DFT results

orthorhombic HoMnO3
functional: r2SCAN+U
formation energy: -3.08 eV/atom

Tl2Mg12Cd4InAlSe18 in P1
functional: r2SCAN
formation energy: -1.16 eV/atom

FeThO3 in Pnma
functional: r2SCAN+U
formation energy: -3.05 eV/atom

TiNb4S4 in P-1
functional: r2SCAN
formation energy: -1.12 eV/atom

ScSi in I41/amd
functional: r2SCAN
formation energy: -0.84 eV/atom

Ir6ZnAl5 in P-3m1
functional: r2SCAN
formation energy: -0.95 eV/atom

K2Sn2O3 in Pmna
functional: r2SCAN+rVV10
formation energy: -1.63 eV/atom

AgAlSnS4 in I-4
functional: HSE06
formation energy: -0.68 eV/atom

Ba2LuSi2O6F3 in P4/mmm
functional: r2SCAN
formation energy: -3.52 eV/atom

Y5GaS4 in Cmcm
functional: r2SCAN+rVV10
formation energy: -2.00 eV/atom

CuGe10MoTe8Se4 in P3m1
functional: r2SCAN+rVV10
formation energy: -0.06 eV/atom

V7(BO3)8 in P1
functional: r2SCAN+U
formation energy: -2.54 eV/atom

Ta3GaGe5 in C2
functional: r2SCAN
formation energy: -0.23 eV/atom

Cs2Na2Bi2TeS3 in Pc
functional: r2SCAN+rVV10
formation energy: -0.92 eV/atom

Cs2SrTaO4F in P4/nmm
functional: r2SCAN
formation energy: -2.85 eV/atom

HfFeSn in P63mc
functional: r2SCAN
formation energy: -0.21 eV/atom